Calculated properties

When Hf4Al2CN (P-3m1, trigonal) (-2.4% (0001) biaxial strain, out-of-plane dimension fixed) is calculated with GGA-PBE, the mean nearest-neighbour (NN) spacing is 2.402 Å, the shortest bond length from Al to its first coordination sphere is 2.920 Å and the longest Al bond length in the first coordination shell is 3.164 Å. When alpha-gallium arsenate (+3% (11-20) biaxial strain, out-of-plane dimension fixed) is calculated with GGA-PBE, the mean nearest-neighbour (NN) spacing is 1.744 Å, the shortest bond length from As to its first coordination sphere is 1.718 Å and the longest As bond length in the first coordination shell is 1.721 Å.